DFT-r2SCAN run on C40 TaSi2 (space group P6222), dilute Sr solute (remark: it replaces Ta) finished: solution enthalpy at the solid solubility limit = 5.19 eV, volume change = 16.8 Å³ per solute atom, strongest impurity–vacancy binding energy (vacancy on a neighbouring site) = 1.36 eV
DFT-r2SCAN run on Sc3GaN (space group Pm-3m, cubic), dilute C_N finished: solution enthalpy at the solid solubility limit = 0.01 eV, volume change = 5.4 Å³ per solute atom
DFT-r2SCAN run on Mg2CoIr5B2 (space group P4/mbm), dilute Si solute (remark: it replaces Co) finished: solution enthalpy at the solid solubility limit = -0.17 eV, volume change = -2.2 Å³ per solute atom
DFT-r2SCAN run on HfAl4C4 (space group P-3m1, trigonal), isolated Bi solute atom (remark: it replaces Al) finished: solution enthalpy at the solid solubility limit = 3.80 eV, volume change = 11.2 Å³ per solute atom
DFT-r2SCAN run on Ir3Si (space group I4/mcm, tetragonal), isolated P solute atom (remark: it replaces Si) finished: solution enthalpy at the solid solubility limit = 0.56 eV, volume change = 0.0 Å³ per solute atom
DFT-r2SCAN run on L10 platinum manganese, isolated Sc solute atom (remark: it replaces Mn) finished: solution enthalpy at the solid solubility limit = 0.41 eV, volume change = 5.9 Å³ per solute atom, impurity magnetic moment = 0.1 μ_B
r2SCAN+rVV10 run on tetragonal stannous oxide, isolated In solute atom (remark: it replaces Sn) finished: solution enthalpy at the solid solubility limit = 0.45 eV, volume change = -5.9 Å³ per solute atom
DFT-r2SCAN run on L21 YPd2Sn, isolated Cu solute atom (remark: it replaces Y) finished: solution enthalpy at the solid solubility limit = 0.39 eV, volume change = -11.1 Å³ per solute atom
DFT-r2SCAN run on Sc3In (space group Pm-3m), dilute Si solute (remark: it replaces In) finished: solution enthalpy at the solid solubility limit = 0.78 eV, volume change = -11.5 Å³ per solute atom
DFT-r2SCAN run on A15 Cr3Ge, isolated P solute atom (remark: it replaces Ge) finished: solution enthalpy at the solid solubility limit = 0.64 eV, volume change = -10.3 Å³ per solute atom
DFT-r2SCAN run on ZrRh (space group Pnma, orthorhombic), isolated V solute atom (remark: it replaces Zr) finished: solution enthalpy at the solid solubility limit = 0.91 eV, volume change = -6.9 Å³ per solute atom, impurity magnetic moment = 1.6 μ_B
DFT-r2SCAN run on Nb3B2 (space group P4/mbm, tetragonal), dilute N_B finished: solution enthalpy at the solid solubility limit = 2.29 eV, volume change = -2.2 Å³ per solute atom
DFT-r2SCAN run on Sr2AuN (space group Cmcm, orthorhombic), isolated Al solute atom (remark: it replaces Sr) finished: solution enthalpy at the solid solubility limit = 1.03 eV, volume change = -22.0 Å³ per solute atom
DFT-r2SCAN run on C49 zirconium disilicide, isolated Ge solute atom (remark: it replaces Si) finished: solution enthalpy at the solid solubility limit = 0.06 eV, volume change = 2.3 Å³ per solute atom
DFT-r2SCAN run on ordered Zr0.125Ti0.875N (space group Fm-3m, cubic), isolated Hf solute atom (remark: it replaces Zr) finished: solution enthalpy at the solid solubility limit = -0.10 eV, volume change = -0.8 Å³ per solute atom
DFT-r2SCAN run on LaNiBN (space group P4/nmm, tetragonal), isolated Si solute atom (remark: it replaces B) finished: solution enthalpy at the solid solubility limit = 0.66 eV, volume change = 10.0 Å³ per solute atom
DFT-r2SCAN run on Y5Ru2 (space group C2/c, monoclinic), isolated Mn solute atom (remark: it replaces Y) finished: solution enthalpy at the solid solubility limit = 0.65 eV, volume change = -15.9 Å³ per solute atom, impurity magnetic moment = 4.1 μ_B
DFT-r2SCAN run on MgPd2Sb (space group Fm-3m), dilute Nb solute (remark: it replaces Mg) finished: solution enthalpy at the solid solubility limit = 0.59 eV, volume change = 3.2 Å³ per solute atom
DFT-r2SCAN run on Y3Ag2Al7 (space group R-3m, rhombohedral), isolated Nb solute atom (remark: it replaces Y) finished: solution enthalpy at the solid solubility limit = 0.96 eV, volume change = -15.3 Å³ per solute atom
DFT-r2SCAN run on anti-ThCr2Si2-type Gd2BiO2, isolated Cr solute atom (remark: it replaces Bi) finished: solution enthalpy at the solid solubility limit = 1.10 eV, volume change = 4.0 Å³ per solute atom, impurity magnetic moment = 4.4 μ_B
DFT-r2SCAN run on delta-niobium mononitride, isolated In solute atom (remark: it replaces Nb) finished: solution enthalpy at the solid solubility limit = 2.09 eV, volume change = 8.5 Å³ per solute atom
DFT-r2SCAN run on Ca3Rh8B6 (space group Fmmm, orthorhombic), isolated Cu solute atom (remark: it replaces Rh) finished: solution enthalpy at the solid solubility limit = 0.77 eV, volume change = -1.9 Å³ per solute atom
DFT-r2SCAN run on Pu2C3-type yttrium sesquicarbide, dilute O_C finished: solution enthalpy at the solid solubility limit = 3.03 eV, volume change = -1.5 Å³ per solute atom, strongest impurity–vacancy binding energy (vacancy on a neighbouring site) = 2.43 eV
DFT-r2SCAN run on D019 Mn3Ga (space group P63/mmc, hexagonal), isolated Si solute atom (remark: it replaces Ga) finished: solution enthalpy at the solid solubility limit = 0.55 eV, volume change = -4.6 Å³ per solute atom